First-principles data

Formula  Symmetry  System  Method  Remark  Result  observed
Pt₃Ti₃GeSi₂  Imm2, no. 44  neutral vacant Ti site (site 1 of 2), supercell size: 36 atoms  HISS  -  computed width of the largest electronic gap close to E_F 0.745 eV  -
CrSc₂F₈ (110) surface  C2/m, no. 12  slab thickness = 15.3 Å  r2SCAN  -  total magnetic moment per atom 0.36 μB/atom  -
Bi₂LaBa₇Se₄  Pm, no. 6  near configuration  HSE06  -  N(E) within ~0.4 eV of E_F 0.570 states/eV per atom  -
Ni₃Pt (010) surface  C2/m, no. 12  slab thickness = 5.2 Å  HSE06  -  computed energy gap 0.00 eV  -
Hg₅CdSTe₅  Cm, no. 8  neutral vacant Te site (site 3 of 5), pure-element reservoirs, 36-atom supercell  r2SCAN  -  defect formation enthalpy ΔH_f 1.52 eV  -
MnCo2Al  Fm-3m  Cu substituting for Co, 25% Cu  r2SCAN  -  N(E) within ~0.4 eV of E_F 0.346 states/eV per atom; spin polarisation in the vicinity of the Fermi level 31.24 %; M_tot per cell 9.982 Bohr magnetons; maximum spin magnetic moment on a single atom 3.338 Bohr magnetons  -
IrLaGe  P2₁3, no. 198  -  r2SCAN  -  N(E) within ~0.4 eV of E_F 0.358 states/eV per atom  -
Nb₄O₅  P4₂/nmc, no. 137  substitutional Zr impurity at the Nb site, 1 in every 16 substituted  r2SCAN  -  N(E) within ~0.4 eV of E_F 0.290 states/eV per atom  -
Mn₆CN₂  P-31m, no. 162  substitutional Cl impurity at the N site, 1 in every 6 substituted  PBEsol  -  substitutional energy 4.02 eV  -
anti-ThCr2Si2-type BiGd₂O₂  -  -  PBEsol  -  N(E) within ~0.4 eV of E_F 0.148 states/eV per atom; spin polarisation in the vicinity of the Fermi level -15.49 %; maximum spin magnetic moment on a single atom 6.827 Bohr magnetons  -
Au₃TlO₆  C2/m, no. 12  neutral He in an interstitial position, pure-element reservoirs, 30-atom supercell  rVV10  -  defect formation enthalpy ΔH_f 0.49 eV  -
chalcopyrite CuGaTe2  I-42d  Li substituting for Ga, 1 in 8  LDA  -  computed width of the largest electronic gap close to E_F 0.297 eV; computed E_gap (HOMO-LUMO) 0.000 eV  undoped CuGaTe2 (chalcopyrite, I-42d): band gap = 1.23 eV
MnTiSc₂Si₂  P-4m2, no. 115  -  PBEsol+SOC  -  total magnetic moment per atom 0.10 μB/atom  -
Hg₃SeTe₂  P3m1, no. 156  neutral O in an interstitial position, supercell size: 36 atoms  PBEsol  -  computed E_gap (HOMO-LUMO) 0.000 eV  -
Mg2SnSiP4  I-4  (100) surface, 14.5 Å film  vdW-DF-cx  doubtful: it includes the strain energy of another functional's geometry  surface energy σ 1.07 J m-2  -
Cu₅Mo  P4/mmm, no. 123  -  r2SCAN  -  N(E) within ~0.2 eV of E_F 0.430 states/eV per atom  -
AlRh₂Mn  Fm-3m, no. 225  -  MVS  -  N(E) within ~0.2 eV of E_F 0.552 states/eV per atom; mean carrier speed at the Fermi energy 3.689 10⁵ m/s; spin polarisation in the vicinity of the Fermi level 49.17 %; maximum spin magnetic moment on a single atom 3.811 Bohr magnetons  -
PdSn  P63/mmc  (11-20) surface, 4.1 Å film  PBEsol  -  surface energy σ 1.07 J m-2  -
Hf2STe3  C2/m  -  rev-vdW-DF2  doubtful: it includes the strain energy of another functional's geometry  E_form -1.02 eV atom⁻¹  -
beta-MoSi2  P6222  Gd substituting for Mo, 1 in 9  PBEsol  -  computed E_gap (HOMO-LUMO) 0.000 eV  -
Ti₂Si (10-10) surface  P-62m, no. 189  slab thickness = 11.8 Å  MACE-MPA-0 (machine-learned potential)  -  surface energy σ 2.13 J m-2  -
In₂Mg₅Sr  Immm, no. 71  -  r2SCAN  -  E_form -0.22 eV atom⁻¹  -
Pt₂Rh₃Ru₅  P3m1, no. 156  -  PBEsol  -  E_form 0.01 eV atom⁻¹  -
Al₈Mo₃  C2/m, no. 12  substitutional Au impurity at the Mo site (11-fold site), 11.1% Au doping  PBEsol  -  N(E) within ~0.4 eV of E_F 0.299 states/eV per atom  -
TiSnTe4  I-4  Sb substituting for Sn, 1 in 5  PBEsol  -  substitutional energy 0.60 eV  -
GaAg₂S₃ (010) surface  Cc, no. 9  slab thickness = 17.9 Å  r2SCAN-L  -  work function 6.00 eV  -
Ga₃V₄Ta₄Ge  P2/m, no. 10  -  PBEsol  -  average volume per atom 14.8 Å³/atom  -
YbH2O2Cl  P21/m  (010) surface, 7.0 Å film  SOGGA  4f levels left out  electron affinity 2.51 eV  -
Al₄Cu₃Pt  Im-3m, no. 229  -  PBEsol  -  average volume per atom 13.3 Å³/atom  -
Y₄SrSe₅  R-3m, no. 166  -  PBEsol  -  N(E) within ~0.4 eV of E_F 0.402 states/eV per atom  -
Mn₃CrTe₈  R-3m, no. 166  -  r2SCAN+rVV10  -  total magnetic moment per atom 0.98 μB/atom  -
ZnAl₂Ga₂RuSc₃  Amm2, no. 38  -  PET-MAD-S 1.6 (machine-learned potential)  -  transverse sound velocity v_t of the polycrystalline aggregate 3.226 km s⁻¹; θ_D^el 411.7 K  -